| compound | symmetry | system | measured | functional | remark | result |
|---|---|---|---|---|---|---|
| corundum V2O3 | R-3c | (0001) surface, 4.7 Å film | - | CHGNet 0.3.0 (machine-learned potential) | - | surface energy 0.97 J/m² |
| monoclinic silicon carbide | C2/m | (100) slab, 10.0 Å slab | SiC (hexagonal, P63mc): mean surface energy 3 J/m² | LDA | doubtful: it includes the strain energy of another functional's geometry | surface energy 1.48 J/m² |
| rhombohedral lanthanum yttrium oxide | R32 | neutral La on the Y site (La_Y), vs. pure elements, 40 atoms/cell | - | r2SCAN | - | formation energy 0.49 eV |
| trigonal ZrRbCsF6 | P-3m1 | - | - | r2SCAN | - | lattice constant a 6.276 Å; lattice constant c 9.722 Å; density 4.242 g/cm³; mean distance to the nearest neighbour 2.237 Å; mean distance from Cs to its 12 nearest neighbours 3.138 Å |
| orthorhombic IrGe | Pnma | (010) slab, 5.3 Å slab | - | r2SCAN | - | density of states within about 0.2 eV of the Fermi level 0.415 states/eV per atom |
| orthorhombic La4N2Se3 | Pnnm | (100) slab, 10.8 Å slab | - | r2SCAN+SOC | doubtful: it includes the strain energy of another functional's geometry | surface energy 0.93 J/m² |
| orthorhombic Al3P2As | C222 | neutral As on the Al site (As_Al) (next to 2 As and 2 P), cell size N_atoms = 24 | - | PBEsol | - | net spin moment of the cell 0.084 μB; largest spin moment on one atom 0.008 μB |
| hexagonal GaInS2 | P6_3mc | atomically thin sheet, 3-layer-thick film | - | PBE+D3(BJ) | doubtful | electron affinity 5.21 eV |
| orthorhombic NbTiZrN3 | Imm2 | (010) slab, 8.8 Å slab | - | rev-vdW-DF2 | - | density of states within about 0.2 eV of the Fermi level 0.491 states/eV per atom |
| orthorhombic CrSr2O4Cl | Pbcm | substitutional Br on the Cl site (Br_Cl), 1 in every 4 substituted | - | r2SCAN | - | net spin moment of the cell 4 μB; largest spin moment on one atom 0.746 μB |
| tetragonal Nb5CN4 | I4/m | neutral N vacancy (V_N), cell size N_atoms = 30 | - | PBEsol | - | density of states within about 0.4 eV of the Fermi level 0.398 states/eV per atom |
| monoclinic ZnHgCdS3 | Cm | (010) slab, 4.1 Å slab | - | PBE | - | surface energy 0.21 J/m² |
| orthorhombic PtZrSi2 | Pmma | neutral Zr on the Pt site (Zr_Pt), cell size N_atoms = 32 | - | PBE | - | density of states within about 0.4 eV of the Fermi level 0.475 states/eV per atom |
| RbLiF2 | C2/c | (001) surface, 3.9 Å film | - | PBEsol | - | surface energy 0.40 J/m² |
| monoclinic Bi2Sb2SeTe5 | Pm | atomically thin sheet, 1L nanosheet | - | PET-OMat-S+D3(BJ) (machine-learned potential) | - | cleavage energy 0.39 J/m² |
| Ba4SnPb3S8 | P1 | - | - | PET-OMat-S (machine-learned potential) | - | volume 31.8 Å³ per atom |
| trigonal CuRb5Se3 | P31m | substitutional Te on the Se site (Te_Se), 1 in every 9 substituted | - | PBE+D3(BJ) | doubtful: it includes the strain energy of another functional's geometry | substitution energy 0.43 eV |
| face-centered cubic ruthenium metal | - | (110) slab, 8.0 Å slab | - | optB86b-vdW | - | density of states within about 0.2 eV of the Fermi level 1.221 states/eV per atom |
| β-cesium chromium trichloride | - | (100) slab, 18.6 Å slab | - | LDA | not the ground state | largest spin moment on one atom 3.999 μB |
| rhombohedral Cu3InO2 | R-3m | substitutional N on the O site (N_O), 1 in every 8 substituted | - | PBEsol | doubtful | density of states within about 0.4 eV of the Fermi level 0.158 states/eV per atom |
| iridium | - | neutral interstitial N atom (N_i), cell size N_atoms = 27 | - | LDA | - | density of states within about 0.4 eV of the Fermi level 0.902 states/eV per atom |
| orthorhombic SnSiO4 | Cmmm | substitutional Ga on the Si site (Ga_Si), x_Ga = 12.5% | - | PBE | - | lattice constant a 6.371 Å; lattice constant b 6.519 Å; lattice constant c 2.999 Å; mean distance from the doped site to its 6 nearest neighbours 2.008 Å; change in volume per atom 1.737 % |
| monoclinic BiSb3Te6 | Cm | neutral Te vacancy (V_Te) (next to 1 Bi and 2 Sb), vs. pure elements, 30 atoms/cell | - | PBE+D3(BJ) | - | formation energy 1.53 eV |
| 3R-RhCuO2 | - | (11-20) slab, 9.2 Å slab | - | PW91 | - | ionization energy 4.44 eV |
| monoclinic CdPdO3 | Cc | (010) slab, 14.2 Å slab | - | PBE | doubtful: it includes the strain energy of another functional's geometry | surface energy 0.40 J/m² |
| malayaite (SnCaSiO5) | - | substitutional Nb on the Si site (Nb_Si), 1 in every 4 substituted | - | PBEsol | - | substitution energy 2.43 eV |
| MgTiAgTl | - | (110) film, about 10 Å thick | - | r2SCAN | doubtful | density of states at the Fermi level 0.722 states/eV per atom |
| monoclinic AlTlBr4 | C2/m | - | - | rev-vdW-DF2 | doubtful | hole mass (harmonic mean over directions) 1.199 m_e |
| ZrO2 | Ccce | neutral Kr interstitial, under +2% of biaxial strain in the (110) plane, 24-atom cell, Zr-rich | - | r2SCAN | doubtful: it includes the strain energy of another functional's geometry | formation energy 9.08 eV |
| orthorhombic tantalum(V) nitride | Cmcm | (001) slab, 5.1 Å slab | - | PBEsol | - | electron affinity 4.47 eV |
| TiCoGe | P31m | - | - | PBE | - | density of states within about 0.4 eV of the Fermi level 0.800 states/eV per atom; spin polarisation near the Fermi level 5.21 %; largest spin moment on one atom 0.289 μB |
| w-boron nitride | P6_3mc | (10-10) slab, 13.2 Å slab | - | PBE | - | ionization energy 6.44 eV |